First-principles data

The (V$_{O}$–Ga$_{Ti}$) defect complex in rutile (titania) (charge 0, spin 1/2, about C1 symmetry, nucleus: Ti with 6 O at 1.84 to 2.06 Å, 2.82 Å from the atom with the most spin) was studied in DFT-HSE06 (remark: hardly checked against measurements for such a metal; the defect's images may have set the spin's place; much of the isotropic part may be the PAW potential's error; the orbital term is left out, and may be large), where its principal ⁴⁷Ti hyperfine value (smallest in size) equals 0.40 MHz, its principal ⁴⁷Ti hyperfine value (middle in size) equals 2.90 MHz, its principal ⁴⁷Ti hyperfine value (largest in size) equals 5.30 MHz and its core-polarization part of the isotropic ⁴⁷Ti hyperfine coupling equals 5.44 MHz.

The point defect Au$_{Ge}$ in zincblende Ge$_{0.5}$Si$_{0.5}$ (ordered model, charge +1, no free-carrier scattering, 1e20 defects/cm³) was studied in HSE06 (partly with r²SCAN force constants) + T-matrix and Boltzmann transport (remark: the same calculation in r2SCAN missed its lab check on dopants that give free carriers; rough, as its electronic state depends on the k-points; the real, disordered material conducts heat much less well; rough, as an atom is too loosely held to be harmonic; the force constants are rough), where its mean phonon-defect scattering rate from the mass change alone (0.5 THz) equals 0.029 ns⁻¹, its mean phonon-defect scattering rate from the mass change alone (1 THz) equals 0.63 ns⁻¹, its mean phonon-defect scattering rate from the mass change alone (1.5 THz) equals 6.0 ns⁻¹, its mean phonon-defect scattering rate from the mass change alone (2 THz) equals 79 ns⁻¹, its mean phonon-defect scattering rate from the mass change alone (3 THz) equals 56 ns⁻¹ and its mean phonon-defect scattering rate from the mass change alone (4 THz) equals 38 ns⁻¹.

Within DD-r²SCAN, the point defect Tc$_{Si}$ in β-silicon nitride [P6$_3$/m, no. 176] (net spin 2 μB at charge -5 and 1 μB at charge -6) (remark: an unsure charge correction; such values missed their lab check) is found to have a vertical photoionization energy (electron release from charge -6) of 1.47 eV and a vertical emission energy if radiative (hole capture at charge -6) of 5.48 eV.

An As atom (bonded to 1 Ga at 2.42 Å, 1 Al at 2.47 Å and 1 In at 2.66 Å; 5.5 Å from the defect's centre; 1.0 Å into the In0.5Ga0.5As from the interface) at a regular As-As bond with added 2 H (charge 0; 1.2 Å into the In0.5Ga0.5As from the interface) in a stack of Al2O3 on As-terminated In0.5Ga0.5As(001) was studied in r²SCAN ΔSCF on HSE06 geometries (remark: atoms' shifts narrowly missed their lab check; one small model of the interface; the alloy is an ordered stand-in; atoms move off their sites), where its core-level As 3d binding-energy shift (relative to the mean line inside the In0.5Ga0.5As without the defect) equals -0.37 eV.

An O atom (bonded to 1 In and 2 Ga at 1.83 to 2.05 Å) in amorphous indium gallium oxide with an atomic In:Ga ratio of 1:1 (defect-free, quenched sample 8) was studied in r²SCAN with semicore states (remark: such values missed their lab check; a learned potential made the glass), where its quadrupole coupling C_Q of ¹⁷O equals 4.51 MHz.

The band of the Ga-O stretch of O bonded to Ga and Si (one mode per cell) at the reacting site after the step O-SiH2(NEt2)* + H2O → O-SiH2(OH)* + HNEt2 (earlier: SiH2(NEt2)2 binds at O-H and loses NEt2 as HNEt2) on amorphous InGaZnO4 with 6.9 OH per nm² (1.2 nm² cell) was studied in rev-vdW-DF2 (remark: not checked against measurements; one small patch, and a learned potential made the glass; the product may have lower forms), where its infrared intensity (per cell, field normal to the surface) equals 5.2 km/mol.

an O vacancy with added 2 H near the interface of amorphous SiO2 on amorphous InGaZnO4 (5.6 Å into the amorphous SiO2 from interface 2) was studied in TASK (remark: one site in one model; shallow levels aren't counted; the passivant doesn't stay bonded at the defect; includes a wider rearrangement of the stack; its depth differs with its charge), where its stable charge with the Fermi level at the VBM of amorphous InGaZnO4 equals 4 e and its stable charge with the Fermi level at the CBM of amorphous InGaZnO4 equals 0.00 e.

Within DFT-PBEsol, the B step edge (close-packed, triangular microfacet) on the (111) face of platinum [Fm-3m, no. 225] (unreconstructed, one layer high) (remark: not checked against measurements; fitted to a few narrow terraces) is found to have a step-step repulsion coefficient A (in an energy per length of A/w² for terraces of width w) of 1751 meV Å.

Within r²SCAN+rVV10 with HSE06 band edges, the point defect Cr$_{i}$ in monoclinic arsenic(III) selenide (remark: a lower state may be missing; such peaks were too low in GaN) is found to have an emission peak if radiative (hole capture at charge +1) of 0.95 eV.

Within LAK on r²SCAN geometries, an O atom (bonded to 2 In and 2 Zn; 3.81 Å from the defect) at interstitial H (charge -1; as a hydroxyl; nearest metals Zn at 2.4 Å, Ga at 2.4 Å, In at 2.6 Å, In at 2.8 Å and Zn at 3.0 Å) in amorphous InGaZnO_x (In/Ga/Zn molar ratio 2/1/3) (remark: such values missed their lab check; a learned potential made the glass; metals trap two of the electrons, and in HSE06 such forms are almost never as stable as charge +1) is found to have a quadrupole coupling C_Q of ¹⁷O of -1.89 MHz.

Within PBEsol on r²SCAN+rVV10 geometries, a free-standing (101) slab of tetragonal (P42/nmc) Hf$_{0.5}$Zr$_{0.5}$O$_2$ with 6 cation layers (indexed on a 3.6 × 3.6 × 5.2 Å cell, Hf and Zr in alternate planes, bare, doped with 2 Sc for Hf and 1 O vacancy per 45 Å² cell, dopants in the outermost cation layer) (remark: not checked against measurements; the doped film is only metastable) is found to have a solution energy (taking up bixbyite Sc2O3 and giving off monoclinic HfO2) of -0.127 eV per Sc and a change on doping in the vacuum-level step (face near the dopants minus far face) of -0.24 eV.

An O atom (bonded to 3 Ga and 1 Zn; 3.90 Å from the defect) at interstitial H (charge +1; as a hydroxyl; nearest metals Ga at 2.4 Å, Ga at 2.5 Å, Ga at 2.7 Å, Ga at 3.1 Å and Ga at 3.4 Å) in amorphous gallium zinc oxide with an atomic Ga:Zn ratio of 5:1 was studied in DFT-r2SCAN (remark: such values missed their lab check; a learned potential made the glass; includes a lasting rearrangement of the glass), where its quadrupole coupling C_Q of ¹⁷O equals 3.66 MHz and its field-gradient asymmetry η equals 0.42.

Within RPBE, Ta segregated to the coincidence interface between Ru(0001) and N-terminated TaN(0001) in the WC structure (one solute atom per 1.01 nm², matched at 16:13 surface cells, rotated by 13.9°, TaN strained by 2.2% and 2.2%) (remark: the same calculation in r2SCAN missed its lab check; an idealized interface, with no sites tried inside the TaN; the fracture surfaces are metastable) is found to have a Rice-Wang change in the work of separation per solute atom (negative if embrittling) (solute on the Ru fracture surface) of 1.20 eV.

The band of the wag of NH2 bonded to two Ir (the lower in wavenumber of 2 such; one mode per cell) at the reacting site after the step N2H4 → NH2* + NH2* (N2H4 dissociates at its N-N bond) on clean Ir(111) surface (1.0 nm² cell) was studied in r²SCAN+rVV10 (remark: such values missed their lab check in r2SCAN+rVV10; the product may have lower forms), where its harmonic wavenumber equals 805 cm-1 and its harmonic wavenumber with D in place of H equals 625 cm-1.

Within rev-vdW-DF2, subsurface interstitial S under the Nb(110) surface (1.6 S atoms/nm², most stable site up to 2.15 Å deep) (remark: this method missed its lab check on pure metals; a host atom moved far off its site) is found to have an absorption energy (S taken from gaseous H2S minus H2, negative if exothermic) of -0.83 eV and an energy relative to S on the surface of 2.53 eV.

Within HSE06-D3(BJ)//r²SCAN+rVV10, the reaction SiH3(g) + H* → SiH4(g) (abstraction by a radical) at a surface C atom on H-covered diamond (110) surface (1.07 nm² cell) (remark: r2SCAN+rVV10 missed its lab check on barriers) is found to have an activation barrier (from the adsorbed state) of 0.60 eV, a transition-state energy (relative to the separated reactants) of 0.32 eV, a reverse barrier (from the adsorbed products) of 0.33 eV and an overall barrier (largest rise from any state to a later one, desorption included) of 0.60 eV.

tetragonal HfO$_2$:Sc,W (P42/nmc, 12.5% Sc and 6.25% W relative to all cations) (stress-free, one quasi-random Hf26Sc4W2O64 cell) was studied in r²SCAN+rVV10 (remark: this method missed its lab check; the tetragonal cell is distorted, and is tetragonal only on average), where its energy relative to the polar Pca21 phase equals 29.6 meV per formula unit.

Within ωB97X-D3(BJ), the product complex of the gas-phase ligand exchange TiBr4 + Ga(CH3)3 → Ti(CH3)Br3 + Ga(CH3)2Br (singlet) is found to have a Ti-Br distance (bond that the reaction breaks) of 2.61 Å, a Ti-Br Mayer bond order (bond that the reaction breaks) of 0.64, a Ga-C distance (bond that the reaction breaks) of 4.36 Å, a Ga-C Mayer bond order (bond that the reaction breaks) of 0.00, a Ti-C distance (bond that the reaction forms) of 2.02 Å and a Ti-C Mayer bond order (bond that the reaction forms) of 1.24.

Within DFT-r2SCAN, solute Sn atoms in Ru$_2$Al$_3$ [I4/mmm, no. 139] (rich limits set by the pure elements or spontaneous vacancies, ignoring other compounds) (remark: this method missed its lab check; this route is in doubt) is found to have an equilibrium activation energy of diffusion by Ru vacancies, from its most stable site (Ru-rich) of 8.58 eV, an equilibrium activation energy of diffusion by Al vacancies, from its most stable site (Ru-rich) of 3.22 eV, an equilibrium activation energy of diffusion by Ru vacancies, from its most stable site (Al-rich) of 3.78 eV and an equilibrium activation energy of diffusion by Al vacancies, from its most stable site (Al-rich) of 4.80 eV.

Within HSE06 ΔSCF, an O atom (bonded to 2 Zr at 2.11 to 2.41 Å and 2 Hf at 2.16 to 2.27 Å; 2.2 Å from the defect's centre; 5.1 Å into the orthorhombic Hf0.5Zr0.5O2 from the interface) at an O vacancy (charge +2; 5.9 Å into the orthorhombic Hf0.5Zr0.5O2 from the interface) in a stack of interface model of orthorhombic Hf$_{0.5}$Zr$_{0.5}$O$_2$(100) on a-SiO$_2$ (remark: atoms' shifts narrowly missed their lab check; one small model of the interface; the alloy is an ordered stand-in) is found to have a core-level O 1s binding-energy shift (relative to the mean line inside the orthorhombic Hf0.5Zr0.5O2 without the defect) of 0.82 eV.

ZrCl$_4$ + GeH$_3$ → ZrCl$_3$ + GeH$_3$Cl (abstraction, gas phase) was studied in transition-state theory with Eckart tunneling on ωB97M-V//ωB97X-D3(BJ) (remark: not checked against measurements), where its log10 of the rate constant in cm³ molecule⁻¹ s⁻¹ (100 °C, high-pressure limit) equals -19.6, its log10 of the rate constant in cm³ molecule⁻¹ s⁻¹ (200 °C, high-pressure limit) equals -18.3, its log10 of the rate constant in cm³ molecule⁻¹ s⁻¹ (300 °C, high-pressure limit) equals -17.3 and its log10 of the rate constant in cm³ molecule⁻¹ s⁻¹ (400 °C, high-pressure limit) equals -16.7.

The point defect Mn$_{Al}$ in ordered Ga$_{0.125}$Al$_{0.875}$N [Cm, no. 8] (an ordered alloy, on the 4b site with 4 N neighbours at a mean 1.89 Å) was studied in r²SCAN with HSE06 band edges (remark: this method missed its lab check on levels), where its zero phonon line (hole capture at charge -1) equals 2.65 eV, its relaxation energy (hole capture at charge -1) equals 0.68 eV, its mean phonon energy (hole capture at charge -1) equals 73 meV, its lower bound on the Huang Rhys factor (hole capture at charge -1) equals 9.4, its classical barrier to nonradiative capture (hole capture at charge -1) equals 1.42 eV and its emission width at 300 K (hole capture at charge -1) equals 0.56 eV.

The removal of one surface atom as Ge(g) on S/Ge(100), coverage 3.1 S nm⁻², adsorbed on the clean p(2×2) buckled-dimer reconstruction (1.28 nm² cell) was studied in r²SCAN+rVV10 (remark: not checked against measurements; a rebuilt layer, which a real surface needn't reach; an upper bound), where its removal energy (at the easiest site found, with any ligands taken from the surface) equals 4.99 eV.

interstitial O in amorphous In2O3 (charge -2, as an oxide ion, with O bonded to In at 2.09 Å, In at 2.18 Å, In at 2.29 Å, In at 2.41 Å) was studied in DFT-r2SCAN (remark: a learned potential made the glass), where its highest harmonic wavenumber of the defect's atoms, with the host held equals 522 cm-1 and its Bader charge of that O equals -1.30 e.